crystal, system, method, remark, quadrupole coupling C_Q of ⁷¹Ga [MHz]
amorphous In-Ga-Zn oxide (In:Ga:Zn = 4:1:1), "Ga atom (bonded to 5 O at 1.84 to 2.24 Å), defect-free, quenched sample 2", LAK on r2SCAN geometries, such values missed their lab check; a learned potential made the glass, 16.9
"In-Ga-Zn oxide (amorphous, 4:2:3 metal atomic ratio)", "Ga atom (bonded to 4 O; to 5 O without the defect; 2.11 Å from the defect) at an O vacancy (charge +2; the missing O was bonded to 2 In, 1 Ga and 1 Zn; nearest metals Ga at 2.1 Å, In at 2.4 Å, In at 2.5 Å, Zn at 2.7 Å and In at 3.0 Å)", LAK on r2SCAN geometries, such values missed their lab check; a learned potential made the glass, 18.2